{"formula": "CaLi₂GeO₄", "sg": "I-42m", "xc": "AMSET without the carriers' screening of phonons (r²SCAN's bands fitted to HSE06's, with spin-orbit coupling)", "μ_e (AMSET, 600 K) [cm²/Vs]": 11, "AMSET power factor at 600 K and optimal electron doping [μW/(cm K²)]": 1.5, "S (AMSET, n_e = 10¹⁹ cm⁻³, T = 600 K) [uV/K]": -260, "peak n-type ZT at 600 K with an assumed lattice thermal conductivity": 0.08, "AMSET-calculated n-type mobility at 600 K along the axis with the second-highest mobility [cm²/Vs]": 11, "inverse electron lifetime due to polar phonons in the impurity-free crystal at 600 K [per ps]": 281.1}
{"formula": "Cd₂SeS", "sg": "P3m1", "xc": "AMSET without the carriers' screening of phonons (r²SCAN's bands fitted to HSE06's, with spin-orbit coupling)", "μ_e (AMSET, 600 K) [cm²/Vs]": 108, "AMSET power factor at 600 K and optimal electron doping [μW/(cm K²)]": 3.5, "S (AMSET, n_e = 10¹⁹ cm⁻³, T = 600 K) [uV/K]": -160, "peak n-type ZT at 600 K with an assumed lattice thermal conductivity": 0.18, "AMSET-calculated n-type mobility at 600 K along the axis with the second-highest mobility [cm²/Vs]": 105, "inverse electron lifetime due to polar phonons in the impurity-free crystal at 600 K [per ps]": 98.1}
{"formula": "CdCuAgSiSe₄", "sg": "I-4", "xc": "AMSET without the carriers' screening of phonons (r²SCAN's bands fitted to HSE06's, with spin-orbit coupling)", "μ_e (AMSET, 600 K) [cm²/Vs]": 173, "AMSET power factor at 600 K and optimal electron doping [μW/(cm K²)]": 5.3, "S (AMSET, n_e = 10¹⁹ cm⁻³, T = 600 K) [uV/K]": -159, "peak n-type ZT at 600 K with an assumed lattice thermal conductivity": 0.26, "AMSET-calculated n-type mobility at 600 K along the axis with the second-highest mobility [cm²/Vs]": 174, "inverse electron lifetime due to polar phonons in the impurity-free crystal at 600 K [per ps]": 60.4}
{"formula": "Zn₂MgSe₃", "sg": "Cc", "xc": "AMSET without the carriers' screening of phonons (r²SCAN's bands fitted to HSE06's, with spin-orbit coupling)", "μ_e (AMSET, 600 K) [cm²/Vs]": 104, "AMSET power factor at 600 K and optimal electron doping [μW/(cm K²)]": 3.8, "S (AMSET, n_e = 10¹⁹ cm⁻³, T = 600 K) [uV/K]": -172, "peak n-type ZT at 600 K with an assumed lattice thermal conductivity": 0.19, "AMSET-calculated n-type mobility at 600 K along the axis with the second-highest mobility [cm²/Vs]": 100, "inverse electron lifetime due to polar phonons in the impurity-free crystal at 600 K [per ps]": 92.7}
{"formula": "GaLiTeS", "sg": "I2₁2₁2₁", "xc": "AMSET without the carriers' screening of phonons (r²SCAN's bands fitted to HSE06's, with spin-orbit coupling)", "μ_e (AMSET, 600 K) [cm²/Vs]": 30, "AMSET power factor at 600 K and optimal electron doping [μW/(cm K²)]": 9.7, "S (AMSET, n_e = 10¹⁹ cm⁻³, T = 600 K) [uV/K]": -343, "peak n-type ZT at 600 K with an assumed lattice thermal conductivity": 0.43, "AMSET-calculated n-type mobility at 600 K along the axis with the second-highest mobility [cm²/Vs]": 30, "inverse electron lifetime due to polar phonons in the impurity-free crystal at 600 K [per ps]": 115.3}
{"formula": "ZnIn2SnP4", "sg": "I-42m", "xc": "AMSET without the carriers' screening of phonons (r²SCAN's bands fitted to HSE06's, with spin-orbit coupling)", "μ_e (AMSET, 600 K) [cm²/Vs]": 653, "AMSET power factor at 600 K and optimal electron doping [μW/(cm K²)]": 9.3, "S (AMSET, n_e = 10¹⁹ cm⁻³, T = 600 K) [uV/K]": -134, "peak n-type ZT at 600 K with an assumed lattice thermal conductivity": 0.42, "AMSET-calculated n-type mobility at 600 K along the axis with the second-highest mobility [cm²/Vs]": 651, "inverse electron lifetime due to polar phonons in the impurity-free crystal at 600 K [per ps]": 20.8}
{"formula": "wurtzite CdTe", "xc": "AMSET without the carriers' screening of phonons (r²SCAN's bands fitted to HSE06's, with spin-orbit coupling)", "μ_e (AMSET, 600 K) [cm²/Vs]": 235, "AMSET power factor at 600 K and optimal electron doping [μW/(cm K²)]": 4.5, "S (AMSET, n_e = 10¹⁹ cm⁻³, T = 600 K) [uV/K]": -130, "peak n-type ZT at 600 K with an assumed lattice thermal conductivity": 0.23, "AMSET-calculated n-type mobility at 600 K along the axis with the second-highest mobility [cm²/Vs]": 223, "inverse electron lifetime due to polar phonons in the impurity-free crystal at 600 K [per ps]": 61.3}
{"formula": "ZnCdHg₂S₄", "sg": "I-4", "case": "temperature: 600, bands: hse06, carriers: electrons, doping: 19", "xc": "AMSET without the carriers' screening of phonons (r²SCAN's bands fitted to HSE06's, with spin-orbit coupling)", "μ_e (AMSET, 600 K) [cm²/Vs]": 92, "AMSET-calculated n-type mobility at 600 K along the axis with the second-highest mobility [cm²/Vs]": 91, "ratio of POP to total scattering rate for electrons in the pristine crystal at T = 600 K [%]": 96, "inverse electron lifetime due to polar phonons in the impurity-free crystal at 600 K [per ps]": 117.4, "electron drift mobility μ computed using AMSET at a carrier density of 10¹⁹ cm⁻³ and 600 K [cm²/Vs]": 76, "electrical conductivity at an electron concentration of 10¹⁹ cm⁻³ and 600 K (AMSET) [S/cm]": 122}
{"formula": "Ag2GaBS4", "sg": "I-4", "xc": "AMSET without the carriers' screening of phonons (r²SCAN's bands fitted to HSE06's, with spin-orbit coupling)", "μ_e (AMSET, 600 K) [cm²/Vs]": 86, "AMSET power factor at 600 K and optimal electron doping [μW/(cm K²)]": 4.5, "S (AMSET, n_e = 10¹⁹ cm⁻³, T = 600 K) [uV/K]": -203, "peak n-type ZT at 600 K with an assumed lattice thermal conductivity": 0.23, "AMSET-calculated n-type mobility at 600 K along the axis with the second-highest mobility [cm²/Vs]": 82, "inverse electron lifetime due to polar phonons in the impurity-free crystal at 600 K [per ps]": 73.4}
{"formula": "AgZn2GaSe2S2", "sg": "Cm", "xc": "AMSET without the carriers' screening of phonons (r²SCAN's bands fitted to HSE06's, with spin-orbit coupling)", "μ_e (AMSET, 600 K) [cm²/Vs]": 68, "AMSET power factor at 600 K and optimal electron doping [μW/(cm K²)]": 3.9, "S (AMSET, n_e = 10¹⁹ cm⁻³, T = 600 K) [uV/K]": -203, "peak n-type ZT at 600 K with an assumed lattice thermal conductivity": 0.20, "AMSET-calculated n-type mobility at 600 K along the axis with the second-highest mobility [cm²/Vs]": 61, "inverse electron lifetime due to polar phonons in the impurity-free crystal at 600 K [per ps]": 101.5}
{"formula": "AuCuS", "sg": "Cmcm", "xc": "AMSET without the carriers' screening of phonons (r²SCAN's bands fitted to HSE06's, with spin-orbit coupling)", "μ_e (AMSET, 600 K) [cm²/Vs]": 59, "AMSET power factor at 600 K and optimal electron doping [μW/(cm K²)]": 15.5, "S (AMSET, n_e = 10¹⁹ cm⁻³, T = 600 K) [uV/K]": -327, "peak n-type ZT at 600 K with an assumed lattice thermal conductivity": 0.61, "AMSET-calculated n-type mobility at 600 K along the axis with the second-highest mobility [cm²/Vs]": 52, "inverse electron lifetime due to polar phonons in the impurity-free crystal at 600 K [per ps]": 63.8}
{"formula": "TaAg₃S₄", "sg": "P-43m", "case": "temperature: 600, carriers: electrons, doping: 19", "xc": "AMSET, without screening, in r²SCAN with spin-orbit coupling", "μ_e (AMSET, 600 K) [cm²/Vs]": 24, "S (AMSET, n_e = 10¹⁹ cm⁻³, T = 600 K) [uV/K]": -386, "AMSET power factor at 600 K and optimal electron doping [μW/(cm K²)]": 5.5}
{"formula": "Ba3Sb2P", "sg": "P-62m", "case": "temperature: 600, carriers: electrons, doping: 19", "xc": "AMSET, without screening, in r²SCAN with spin-orbit coupling", "μ_e (AMSET, 600 K) [cm²/Vs]": 39, "S (AMSET, n_e = 10¹⁹ cm⁻³, T = 600 K) [uV/K]": -353, "AMSET power factor at 600 K and optimal electron doping [μW/(cm K²)]": 17.4}
{"formula": "Bi₂AsS₂", "sg": "C2/m", "case": "temperature: 600, carriers: electrons, doping: 19", "xc": "AMSET, without screening, in r²SCAN with spin-orbit coupling", "μ_e (AMSET, 600 K) [cm²/Vs]": 34, "S (AMSET, n_e = 10¹⁹ cm⁻³, T = 600 K) [uV/K]": -77, "AMSET power factor at 600 K and optimal electron doping [μW/(cm K²)]": 13.1}
{"formula": "HfSe2", "sg": "P-3m1", "case": "temperature: 600, bands: hse06, carriers: electrons, doping: 19", "xc": "AMSET without the carriers' screening of phonons (r²SCAN's bands fitted to HSE06's, with spin-orbit coupling)", "μ_e (AMSET, 600 K) [cm²/Vs]": 15, "AMSET-calculated n-type mobility at 600 K along the axis with the second-highest mobility [cm²/Vs]": 21, "ratio of POP to total scattering rate for electrons in the pristine crystal at T = 600 K [%]": 96, "inverse electron lifetime due to polar phonons in the impurity-free crystal at 600 K [per ps]": 227.9, "electron drift mobility μ computed using AMSET at a carrier density of 10¹⁹ cm⁻³ and 600 K [cm²/Vs]": 14, "electrical conductivity at an electron concentration of 10¹⁹ cm⁻³ and 600 K (AMSET) [S/cm]": 23}
{"formula": "Cd3Te2S", "sg": "Cc", "case": "temperature: 600, bands: hse06, carriers: electrons, doping: 19", "xc": "AMSET without the carriers' screening of phonons (r²SCAN's bands fitted to HSE06's, with spin-orbit coupling)", "μ_e (AMSET, 600 K) [cm²/Vs]": 166, "AMSET-calculated n-type mobility at 600 K along the axis with the second-highest mobility [cm²/Vs]": 168, "ratio of POP to total scattering rate for electrons in the pristine crystal at T = 600 K [%]": 97, "inverse electron lifetime due to polar phonons in the impurity-free crystal at 600 K [per ps]": 77.1, "electron drift mobility μ computed using AMSET at a carrier density of 10¹⁹ cm⁻³ and 600 K [cm²/Vs]": 123, "electrical conductivity at an electron concentration of 10¹⁹ cm⁻³ and 600 K (AMSET) [S/cm]": 198}
{"formula": "CsSb2S4", "sg": "P-1", "xc": "AMSET without the carriers' screening of phonons (r²SCAN's bands fitted to HSE06's, with spin-orbit coupling)", "μ_e (AMSET, 600 K) [cm²/Vs]": 7, "AMSET power factor at 600 K and optimal electron doping [μW/(cm K²)]": 3.4, "S (AMSET, n_e = 10¹⁹ cm⁻³, T = 600 K) [uV/K]": -365, "peak n-type ZT at 600 K with an assumed lattice thermal conductivity": 0.18, "AMSET-calculated n-type mobility at 600 K along the axis with the second-highest mobility [cm²/Vs]": 3, "inverse electron lifetime due to polar phonons in the impurity-free crystal at 600 K [per ps]": 350.4}
{"formula": "Zn₅Te₄S", "sg": "Imm2", "xc": "AMSET without the carriers' screening of phonons (r²SCAN's bands fitted to HSE06's, with spin-orbit coupling)", "μ_e (AMSET, 600 K) [cm²/Vs]": 152, "AMSET power factor at 600 K and optimal electron doping [μW/(cm K²)]": 4.7, "S (AMSET, n_e = 10¹⁹ cm⁻³, T = 600 K) [uV/K]": -165, "peak n-type ZT at 600 K with an assumed lattice thermal conductivity": 0.24, "AMSET-calculated n-type mobility at 600 K along the axis with the second-highest mobility [cm²/Vs]": 155, "inverse electron lifetime due to polar phonons in the impurity-free crystal at 600 K [per ps]": 62.2}
{"formula": "ZnCu₂SiTe₂Se₂", "sg": "C2", "case": "temperature: 600, bands: hse06, carriers: electrons, doping: 19", "xc": "AMSET without the carriers' screening of phonons (r²SCAN's bands fitted to HSE06's, with spin-orbit coupling)", "μ_e (AMSET, 600 K) [cm²/Vs]": 139, "AMSET-calculated n-type mobility at 600 K along the axis with the second-highest mobility [cm²/Vs]": 134, "ratio of POP to total scattering rate for electrons in the pristine crystal at T = 600 K [%]": 90, "inverse electron lifetime due to polar phonons in the impurity-free crystal at 600 K [per ps]": 38.6, "electron drift mobility μ computed using AMSET at a carrier density of 10¹⁹ cm⁻³ and 600 K [cm²/Vs]": 97, "electrical conductivity at an electron concentration of 10¹⁹ cm⁻³ and 600 K (AMSET) [S/cm]": 155}
{"formula": "CsYZnTe3", "sg": "Cmcm", "xc": "AMSET without the carriers' screening of phonons (r²SCAN's bands fitted to HSE06's, with spin-orbit coupling)", "μ_e (AMSET, 600 K) [cm²/Vs]": 10, "AMSET power factor at 600 K and optimal electron doping [μW/(cm K²)]": 5.6, "S (AMSET, n_e = 10¹⁹ cm⁻³, T = 600 K) [uV/K]": -392, "peak n-type ZT at 600 K with an assumed lattice thermal conductivity": 0.28, "AMSET-calculated n-type mobility at 600 K along the axis with the second-highest mobility [cm²/Vs]": 4, "inverse electron lifetime due to polar phonons in the impurity-free crystal at 600 K [per ps]": 316.5}
{"formula": "cubic Na3SbSe4", "sg": "I-43m", "xc": "AMSET without the carriers' screening of phonons (r²SCAN's bands fitted to HSE06's, with spin-orbit coupling)", "μ_e (AMSET, 600 K) [cm²/Vs]": 6, "AMSET power factor at 600 K and optimal electron doping [μW/(cm K²)]": 1.4, "S (AMSET, n_e = 10¹⁹ cm⁻³, T = 600 K) [uV/K]": -305, "peak n-type ZT at 600 K with an assumed lattice thermal conductivity": 0.08, "AMSET-calculated n-type mobility at 600 K along the axis with the second-highest mobility [cm²/Vs]": 6, "inverse electron lifetime due to polar phonons in the impurity-free crystal at 600 K [per ps]": 396.3}
{"formula": "ScSI", "sg": "Pmmn", "case": "temperature: 600, carriers: electrons, doping: 19", "xc": "AMSET, without screening, in r²SCAN with spin-orbit coupling", "μ_e (AMSET, 600 K) [cm²/Vs]": 2, "S (AMSET, n_e = 10¹⁹ cm⁻³, T = 600 K) [uV/K]": -617, "AMSET power factor at 600 K and optimal electron doping [μW/(cm K²)]": 11.5}
{"formula": "PbCu2O2", "sg": "C2/c", "xc": "AMSET without the carriers' screening of phonons (r²SCAN's bands fitted to HSE06's, with spin-orbit coupling)", "μ_e (AMSET, 600 K) [cm²/Vs]": 20, "AMSET power factor at 600 K and optimal electron doping [μW/(cm K²)]": 3.8, "S (AMSET, n_e = 10¹⁹ cm⁻³, T = 600 K) [uV/K]": -285, "peak n-type ZT at 600 K with an assumed lattice thermal conductivity": 0.19, "AMSET-calculated n-type mobility at 600 K along the axis with the second-highest mobility [cm²/Vs]": 20, "inverse electron lifetime due to polar phonons in the impurity-free crystal at 600 K [per ps]": 194.1}
{"formula": "Mg3ZnTe4", "sg": "P-43m", "xc": "AMSET without the carriers' screening of phonons (r²SCAN's bands fitted to HSE06's, with spin-orbit coupling)", "μ_e (AMSET, 600 K) [cm²/Vs]": 76, "AMSET power factor at 600 K and optimal electron doping [μW/(cm K²)]": 6.4, "S (AMSET, n_e = 10¹⁹ cm⁻³, T = 600 K) [uV/K]": -238, "peak n-type ZT at 600 K with an assumed lattice thermal conductivity": 0.30, "AMSET-calculated n-type mobility at 600 K along the axis with the second-highest mobility [cm²/Vs]": 76, "inverse electron lifetime due to polar phonons in the impurity-free crystal at 600 K [per ps]": 96.9}
{"formula": "LiBC₄N₄", "sg": "P-43m", "xc": "AMSET without the carriers' screening of phonons (r²SCAN's bands fitted to HSE06's, with spin-orbit coupling)", "μ_e (AMSET, 600 K) [cm²/Vs]": 1, "AMSET power factor at 600 K and optimal electron doping [μW/(cm K²)]": 5.0, "S (AMSET, n_e = 10¹⁹ cm⁻³, T = 600 K) [uV/K]": -600, "peak n-type ZT at 600 K with an assumed lattice thermal conductivity": 0.27, "AMSET-calculated n-type mobility at 600 K along the axis with the second-highest mobility [cm²/Vs]": 1, "inverse electron lifetime due to polar phonons in the impurity-free crystal at 600 K [per ps]": 480.6}
{"formula": "BiAl₂As", "sg": "I-42d", "xc": "AMSET without the carriers' screening of phonons (r²SCAN's bands fitted to HSE06's, with spin-orbit coupling)", "μ_e (AMSET, 600 K) [cm²/Vs]": 155, "AMSET power factor at 600 K and optimal electron doping [μW/(cm K²)]": 36.6, "S (AMSET, n_e = 10¹⁹ cm⁻³, T = 600 K) [uV/K]": -351, "peak n-type ZT at 600 K with an assumed lattice thermal conductivity": 1.17, "AMSET-calculated n-type mobility at 600 K along the axis with the second-highest mobility [cm²/Vs]": 179, "inverse electron lifetime due to polar phonons in the impurity-free crystal at 600 K [per ps]": 27.9}
{"formula": "NaCuSe2", "sg": "P21/c", "case": "temperature: 600, bands: hse06, carriers: electrons, doping: 19", "xc": "AMSET without the carriers' screening of phonons (r²SCAN's bands fitted to HSE06's, with spin-orbit coupling)", "μ_e (AMSET, 600 K) [cm²/Vs]": 26, "AMSET-calculated n-type mobility at 600 K along the axis with the second-highest mobility [cm²/Vs]": 19, "ratio of POP to total scattering rate for electrons in the pristine crystal at T = 600 K [%]": 95, "inverse electron lifetime due to polar phonons in the impurity-free crystal at 600 K [per ps]": 91.1, "electron drift mobility μ computed using AMSET at a carrier density of 10¹⁹ cm⁻³ and 600 K [cm²/Vs]": 22, "electrical conductivity at an electron concentration of 10¹⁹ cm⁻³ and 600 K (AMSET) [S/cm]": 36}
{"formula": "GaInAg₂S₄", "sg": "I-4", "xc": "AMSET without the carriers' screening of phonons (r²SCAN's bands fitted to HSE06's, with spin-orbit coupling)", "μ_e (AMSET, 600 K) [cm²/Vs]": 103, "AMSET power factor at 600 K and optimal electron doping [μW/(cm K²)]": 4.3, "S (AMSET, n_e = 10¹⁹ cm⁻³, T = 600 K) [uV/K]": -182, "peak n-type ZT at 600 K with an assumed lattice thermal conductivity": 0.21, "AMSET-calculated n-type mobility at 600 K along the axis with the second-highest mobility [cm²/Vs]": 99, "inverse electron lifetime due to polar phonons in the impurity-free crystal at 600 K [per ps]": 77.4}
{"formula": "PbCa₃Se₄", "sg": "Pmmm", "xc": "AMSET without the carriers' screening of phonons (r²SCAN's bands fitted to HSE06's, with spin-orbit coupling)", "μ_e (AMSET, 600 K) [cm²/Vs]": 21, "AMSET power factor at 600 K and optimal electron doping [μW/(cm K²)]": 19.4, "S (AMSET, n_e = 10¹⁹ cm⁻³, T = 600 K) [uV/K]": -424, "peak n-type ZT at 600 K with an assumed lattice thermal conductivity": 0.76, "AMSET-calculated n-type mobility at 600 K along the axis with the second-highest mobility [cm²/Vs]": 3, "inverse electron lifetime due to polar phonons in the impurity-free crystal at 600 K [per ps]": 263.1}
{"formula": "aragonite CaCO₃", "xc": "AMSET without the carriers' screening of phonons (r²SCAN's bands fitted to HSE06's, with spin-orbit coupling)", "μ_e (AMSET, 600 K) [cm²/Vs]": 2, "AMSET power factor at 600 K and optimal electron doping [μW/(cm K²)]": 1.0, "S (AMSET, n_e = 10¹⁹ cm⁻³, T = 600 K) [uV/K]": -357, "peak n-type ZT at 600 K with an assumed lattice thermal conductivity": 0.06, "AMSET-calculated n-type mobility at 600 K along the axis with the second-highest mobility [cm²/Vs]": 2, "inverse electron lifetime due to polar phonons in the impurity-free crystal at 600 K [per ps]": 706.2}
{"formula": "ullmannite-type IrBiSe", "xc": "AMSET without the carriers' screening of phonons (r²SCAN's bands fitted to HSE06's, with spin-orbit coupling)", "μ_e (AMSET, 600 K) [cm²/Vs]": 80, "S (AMSET, n_e = 10¹⁹ cm⁻³, T = 600 K) [uV/K]": -426, "AMSET-calculated n-type mobility at 600 K along the axis with the second-highest mobility [cm²/Vs]": 80, "inverse electron lifetime due to polar phonons in the impurity-free crystal at 600 K [per ps]": 31.1, "ratio of POP to total scattering rate for electrons in the pristine crystal at T = 600 K [%]": 88, "electrical conductivity at an electron concentration of 10¹⁹ cm⁻³ and 600 K (AMSET) [S/cm]": 108}
{"formula": "MgCdSe2", "sg": "P-4m2", "xc": "AMSET without the carriers' screening of phonons (r²SCAN's bands fitted to HSE06's, with spin-orbit coupling)", "μ_e (AMSET, 600 K) [cm²/Vs]": 79, "AMSET power factor at 600 K and optimal electron doping [μW/(cm K²)]": 3.3, "S (AMSET, n_e = 10¹⁹ cm⁻³, T = 600 K) [uV/K]": -178, "peak n-type ZT at 600 K with an assumed lattice thermal conductivity": 0.17, "AMSET-calculated n-type mobility at 600 K along the axis with the second-highest mobility [cm²/Vs]": 81, "inverse electron lifetime due to polar phonons in the impurity-free crystal at 600 K [per ps]": 115.6}